{"formula": "W3Ru3AlSi2", "sg": "P-62m", "xc": "GGA-PBEsol", "density of states within about 0.4 eV of the Fermi level [states/eV per atom]": 0.824}
{"formula": "tetragonal InTe", "sg": "I4/mcm", "case": "(101) surface, 8.3 Å film", "xc": "rev-vdW-DF2", "remark": "doubtful: it includes the strain energy of another functional's geometry", "surface energy [J/m²]": 0.46}
{"formula": "AlSb (aluminium antimonide)", "sg": "P3m1", "case": "Ti_Al defect, 1 out of 18", "xc": "LDA", "remark": "doubtful: it includes the strain energy of another functional's geometry", "substitution energy [eV]": 1.39}
{"formula": "RuIrZnSn", "sg": "P4mm", "xc": "GGA-PBEsol", "energy of formation [eV per atom]": -0.08}
{"formula": "EuB6 (europium hexaboride)", "sg": "Pm-3m", "case": "neutral B_i defect, 28-atom supercell", "xc": "GGA-PBEsol", "largest shift of a host atom [Å]": 0.775}
{"formula": "Sc4AlInN6", "sg": "Cmmm", "case": "neutral Al-on-Sc antisite (site 1 of 2), 24-atom cell, from the pure elements", "xc": "PET-OMat-S (machine-learned potential)", "defect formation energy [eV]": 1.93}
{"formula": "TiMoS4", "sg": "P-6m2", "case": "neutral Mo_Ti defect, 24-atom supercell", "xc": "GFN1-xTB (tight binding)", "remark": "doubtful: it relaxed to a cell whose proportions differ from the given one's by over 8%", "density of states within about 0.4 eV of the Fermi level [states/eV per atom]": 0.479}
{"formula": "Co2PtNi3Si6", "sg": "Pm", "xc": "GGA-PBE", "lattice constant a [Å]": 5.664, "lattice constant b [Å]": 3.303, "lattice constant c [Å]": 7.792}
{"formula": "HfTiCo2Sb2", "sg": "R3m", "case": "(11-20) surface, 8.4 Å film", "xc": "r²SCAN", "remark": "doubtful: it includes the strain energy of another functional's geometry", "surface energy [J/m²]": 1.91}
{"formula": "2H-ScCuO2(11-20)", "sg": "P63/mmc", "case": "4.8 Å slab", "xc": "GGA-PBEsol", "electron affinity [eV]": 2.13}
{"formula": "NaScZn4N4", "sg": "P2/m", "xc": "PBE0", "theoretical band gap [eV]": 2.77}
{"formula": "BiSbSeTe2", "case": "neutral Sb_Bi defect in a sheet, 35-atom supercell", "xc": "HSE", "remark": "doubtful", "ionization potential [eV]": 5.56}
{"formula": "HfSSe", "case": "neutral V_Se defect in a sheet, 36-atom supercell", "xc": "WC", "work function [eV]": 4.90}
{"formula": "Pt3S2Se4", "sg": "C2/m", "case": "sheet, 1 layer", "xc": "LDA", "electron affinity [eV]": 4.62}
{"formula": "CoSn2 (cobalt distannide)", "sg": "I4/mcm", "xc": "GGA-PBE", "density of states within about 0.4 eV of the Fermi level [states/eV per atom]": 0.600}
{"formula": "ZrPtSi(001)", "sg": "Pnma", "case": "7.6 Å slab", "xc": "PW91", "remark": "doubtful: it includes the strain energy of another functional's geometry", "surface energy [J/m²]": 2.36}